1. Sc2Pd3Si5 (Ibam, orthorhombic): r2SCAN imaginary part of the interband dielectric function at 0.5 eV 48, imaginary part of the interband dielectric function at 0.75 eV 39, imaginary part of the interband dielectric function at 1 eV 33, imaginary part of the interband dielectric function at 1.25 eV 26, imaginary part of the interband dielectric function at 1.5 eV 25, imaginary part of the interband dielectric function at 2 eV 21
2. Ti2MoSi (P4/mmm): r2SCAN imaginary part of the interband dielectric function at 0.5 eV 43, imaginary part of the interband dielectric function at 0.75 eV 31, imaginary part of the interband dielectric function at 1 eV 33, imaginary part of the interband dielectric function at 1.25 eV 32, imaginary part of the interband dielectric function at 1.5 eV 29, imaginary part of the interband dielectric function at 2 eV 30
3. HfPtAu (P4/nmm): r2SCAN imaginary part of the interband dielectric function at 0.5 eV 18, imaginary part of the interband dielectric function at 0.75 eV 6.0, imaginary part of the interband dielectric function at 1 eV 4.7, imaginary part of the interband dielectric function at 1.25 eV 5.9, imaginary part of the interband dielectric function at 1.5 eV 9.8, imaginary part of the interband dielectric function at 2 eV 9.6
4. BaAu2Ga5 (C2/m, monoclinic): r2SCAN imaginary part of the interband dielectric function at 0.5 eV 62, imaginary part of the interband dielectric function at 0.75 eV 59, imaginary part of the interband dielectric function at 1 eV 49, imaginary part of the interband dielectric function at 1.25 eV 39, imaginary part of the interband dielectric function at 1.5 eV 33, imaginary part of the interband dielectric function at 2 eV 28
5. SrPtSb-type BaPtAs: r2SCAN+rVV10 imaginary part of the interband dielectric function at 3 eV 4.0, imaginary part of the interband dielectric function at 5 eV 6.2
6. Mg2ZnGa9 (P4/mmm, tetragonal): r2SCAN imaginary part of the interband dielectric function at 0.5 eV 159, imaginary part of the interband dielectric function at 0.75 eV 159, imaginary part of the interband dielectric function at 1 eV 142, imaginary part of the interband dielectric function at 1.25 eV 72, imaginary part of the interband dielectric function at 1.5 eV 41, imaginary part of the interband dielectric function at 2 eV 19
7. Ni2RhTe4 (P-1, triclinic): r2SCAN imaginary part of the interband dielectric function at 0.5 eV 59, imaginary part of the interband dielectric function at 0.75 eV 35, imaginary part of the interband dielectric function at 1 eV 28, imaginary part of the interband dielectric function at 1.25 eV 24, imaginary part of the interband dielectric function at 1.5 eV 23, imaginary part of the interband dielectric function at 2 eV 19
8. YCo2Al10 (Cmcm): r2SCAN imaginary part of the interband dielectric function at 0.5 eV 75, imaginary part of the interband dielectric function at 0.75 eV 59, imaginary part of the interband dielectric function at 1 eV 50, imaginary part of the interband dielectric function at 1.25 eV 39, imaginary part of the interband dielectric function at 1.5 eV 37, imaginary part of the interband dielectric function at 2 eV 34
9. InZrS2 (P3m1, trigonal): r2SCAN+rVV10 imaginary part of the interband dielectric function at 0.5 eV 12, imaginary part of the interband dielectric function at 0.75 eV 19, imaginary part of the interband dielectric function at 1 eV 18, imaginary part of the interband dielectric function at 1.25 eV 5.5, imaginary part of the interband dielectric function at 1.5 eV 2.4, imaginary part of the interband dielectric function at 2 eV 3.6
10. Y2Zn2Te (R-3m): r2SCAN imaginary part of the interband dielectric function at 0.5 eV 45, imaginary part of the interband dielectric function at 0.75 eV 35, imaginary part of the interband dielectric function at 1 eV 24, imaginary part of the interband dielectric function at 1.25 eV 20, imaginary part of the interband dielectric function at 1.5 eV 15, imaginary part of the interband dielectric function at 2 eV 6.3
11. Zr2Fe2Rh2GaAl (P-4m2): r2SCAN imaginary part of the interband dielectric function at 0.5 eV 47, imaginary part of the interband dielectric function at 0.75 eV 40, imaginary part of the interband dielectric function at 1 eV 32, imaginary part of the interband dielectric function at 1.25 eV 27, imaginary part of the interband dielectric function at 1.5 eV 22, imaginary part of the interband dielectric function at 2 eV 14
12. Yb3Rh3Ga8 (Immm): r2SCAN imaginary part of the interband dielectric function at 0.5 eV 102, imaginary part of the interband dielectric function at 0.75 eV 55, imaginary part of the interband dielectric function at 1 eV 35, imaginary part of the interband dielectric function at 1.25 eV 33, imaginary part of the interband dielectric function at 1.5 eV 22, imaginary part of the interband dielectric function at 2 eV 17
13. Pt2AuZn2 (P4/mbm, tetragonal): r2SCAN imaginary part of the interband dielectric function at 3 eV 9.1, imaginary part of the interband dielectric function at 5 eV 6.3
14. Cu2AuGa (P4/mmm): r2SCAN imaginary part of the interband dielectric function at 0.5 eV 37, imaginary part of the interband dielectric function at 0.75 eV 15, imaginary part of the interband dielectric function at 1 eV 9.6, imaginary part of the interband dielectric function at 1.25 eV 7.9, imaginary part of the interband dielectric function at 1.5 eV 8.9, imaginary part of the interband dielectric function at 2 eV 13
15. Ba3Mg3Al8 (Immm, orthorhombic): r2SCAN imaginary part of the interband dielectric function at 0.5 eV 42, imaginary part of the interband dielectric function at 0.75 eV 36, imaginary part of the interband dielectric function at 1 eV 25, imaginary part of the interband dielectric function at 1.25 eV 32, imaginary part of the interband dielectric function at 1.5 eV 31, imaginary part of the interband dielectric function at 2 eV 27
16. Y6P3TeS2 (C2/m, monoclinic): r2SCAN imaginary part of the interband dielectric function at 3 eV 5.6, imaginary part of the interband dielectric function at 5 eV 8.1